First-principles data

[r2SCAN] CdN3O6Tl in R3, no. 146: highest LO frequency of the IR-active modes = 1383 cm-1
[r2SCAN+U] YVO3 in C2/c: average phonon frequency of the Y atoms = 175 cm-1, average phonon frequency of the V atoms = 308 cm-1, average phonon frequency of the O atoms = 418 cm-1
[r2SCAN] MgInGaF6 in P312: powder SHG coefficient = 0.04 pm/V, maximum second-order NLO coefficient d for co-polarized fundamental and SH waves = 0.05 pm/V, Miller's rule coefficient Δ = 0.012 pm/V
[r2SCAN] Ca4Al6O12S in I-43m (remark: signs depend on the cell's orientation): bare electronic contribution to r41 = 0.31 pm/V